formula, symmetry, system, experiment, method, remark, result
cubic GeTe, Fm-3m, -, -, r2SCAN meta-GGA, -, magnetic moment 0.00 Bohr magnetons per atom
C2FNOS, Pca21, -, -, r2SCAN+D4, -, magnetic moment 0.00 Bohr magnetons per atom
orthorhombic perovskite InLaO3, -, (121) surface plane, -, r2SCAN meta-GGA, -, E_surf 1.16 J/m²
brownmillerite (AlCa2FeO5), -, -, density 3.77 g/cm³, r2SCAN meta-GGA, -, ρ 3.75 g/cm^3; E_hull (compound itself excluded from the hull) 7 meV per atom; cohesive energy Ec 5.82 eV/atom
Ba3CrO6, Cmc21, "(110) surface plane, without spin polarization", -, r2SCAN meta-GGA, -, ionisation energy 3.84 eV
SrBr2·H2O, Pnma, -, -, HSE06 hybrid DFT, -, computed min. direct gap 5.62 eV
TiO, P-62m, -, "TiO (B1, Fm-3m): density 4.98 g/cm³ (298 K); TiO (phase not stated): cohesive energy 6.44 eV per atom", r2SCAN meta-GGA, -, ρ 5.17 g/cm^3; E_hull (compound itself excluded from the hull) -70 meV per atom; cohesive energy Ec 6.57 eV/atom; DOS at the Fermi level 0.09 per eV per atom
PdSnS, P213, -, -, HSE06 hybrid DFT, -, E_form -0.56 eV/atom
O3ScTi, R-3, -, -, r2SCAN+U, -, computed min. direct gap 1.44 eV
Fe6Ga6Hf, Immm, -, -, r2SCAN meta-GGA, -, magnetic moment 1.07 Bohr magnetons per atom
LaRh3B2, P6/mmm, (20-21) surface, -, r2SCAN meta-GGA, -, E_surf 1.54 J/m²
MgS14Si2Y6, P3, -, "MgS14Si2Y6 (hexagonal, P63): band gap 2.26 eV", HSE06 hybrid DFT, -, computed band gap Eg 3.09 eV
Cu3Fe2MgO8, R-3m, -, -, r2SCAN meta-GGA, -, modulus of rigidity 58 GPa; Young's modulus E 158 GPa
sulvanite Cu3VS4, P-43m, -, -, the RPA on formation and cohesion (on r2SCAN's orbitals), -, RPA formation energy -0.65 eV/atom
CsO8P2Ta, P-3, -, -, r2SCAN+rVV10, -, magnetic moment 0.00 Bohr magnetons per atom
GeHf2Mn3, P63/mmc, (11-20) surface plane, -, r2SCAN meta-GGA, -, E_surf 1.86 J/m²
AgCdInSe3, Cm, -, -, HSE06 hybrid DFT, -, computed band gap Eg 0.74 eV
Ru3Si, P4/mmm, -, -, r2SCAN meta-GGA, -, mean atomic volume 13.0 Å³/atom
GaTi3Zn2, Cmmm, -, -, r2SCAN meta-GGA, -, ρ 6.16 g/cm^3; E_hull (compound itself excluded from the hull) 12 meV per atom; cohesive energy Ec 3.67 eV/atom; DOS at the Fermi level 0.43 per eV per atom
AlN, -, -, "band gap 6.2 eV (wurtzite, 300 K, direct)", HSE06 hybrid DFT, -, computed min. direct gap 5.62 eV
ThAl4C4, I4/m, (120) surface, -, r2SCAN meta-GGA, -, E_surf 1.64 J/m²
Cs2MgF4, I4/mmm, -, -, HSE06 hybrid DFT, -, computed min. direct gap 8.60 eV
SrFe4Sb12, Im-3, -, -, r2SCAN meta-GGA, -, magnetic moment 0.00 Bohr magnetons per atom
Cd2Hg2Se3Te, C2, -, -, r2SCAN+rVV10, -, magnetic moment 0.00 Bohr magnetons per atom
Br4K2Te, I4/mmm, -, -, AFQMC on cohesion (with the RPA's size correction), -, auxiliary-field QMC cohesive energy E_coh 2.69 eV/atom; proportion of the cohesion energy arising from correlation effects 42.5 %
Cl2CrF, Immm, -, -, the RPA on the spins' coupling (on r2SCAN+U's orbitals), -, E_AFM − EFM (RPA) -20 meV per magnetic atom
PuSb3, C2/m, -, -, r2SCAN meta-GGA, -, mean atomic volume 27.2 Å³/atom
B4C, Cm, (010) surface, -, r2SCAN+rVV10, -, ionisation energy 5.56 eV
m-GaTe, -, -, "formation enthalpy -78 kJ/mol, or -0.40421 eV/atom (298 K, calorimetry)", r2SCAN+rVV10, -, E_form -0.42 eV/atom
Ca2AlVO5, Ima2, (501) surface, -, r2SCAN meta-GGA, may be polar, E_surf 1.55 J/m²
GaPSe2S2, P222, -, -, G0W0 with the Bethe-Salpeter equation (from r2SCAN), "estimated for the indirect exciton, with the direct one at 2.46 eV", computed optical band gap (G0W0-BSE) 2.20 eV
BeTa2, I4/mcm, (111) surface plane, -, r2SCAN meta-GGA, -, work function 4.16 eV